Within PET-OMat-S (machine-learned potential), Sc4Ge2N in I4/mmm is found to have a formation enthalpy of -1.11 eV/atom. Within rVV10, C12H16Cl2AgN4O8 in P-1 is found to have a formation enthalpy of -0.14 eV/atom. Within AM05, TlPbI3 in Cmcm is found to have a formation enthalpy of -0.92 eV/atom. intermetallic RhCu5 in Amm2 was studied in LAK (remark: doubtful: it includes the strain energy of another functional's geometry), where its formation enthalpy equals 0.05 eV/atom. Within TM, BeCdGe2P4 in I-4 is found to have a formation enthalpy of -0.11 eV/atom. intermetallic Pt2Sn3 in P2_1/m was studied in r2SCAN+rVV10 (remark: doubtful: it includes the strain energy of another functional's geometry), where its formation enthalpy equals -0.49 eV/atom. Within MACE-MPA-0 (machine-learned potential), CoNi2Pt3Al6 in Pm is found to have a formation enthalpy of -0.78 eV/atom. Within HSE06, Ba2LuBiO6 (barium lutetium bismuth oxide) in C2/m is found to have a formation enthalpy of -2.51 eV/atom. Within TM, LiO in Fm-3m is found to have a formation enthalpy of -1.02 eV/atom. In experiments on Li2O2 (hexagonal, P63/mmc), the formation enthalpy is -636 kJ/mol. RuIr3O8 in Immm was studied in MS2 (remark: doubtful: it includes the strain energy of another functional's geometry), where its formation enthalpy equals -0.95 eV/atom. Cs3MoO3H3 in R3 was studied in TM (remark: doubtful: it includes the strain energy of another functional's geometry), where its formation enthalpy equals -1.20 eV/atom. intermetallic LaY4 in Cmmm was studied in MS-PBEl, where its formation enthalpy equals 0.03 eV/atom.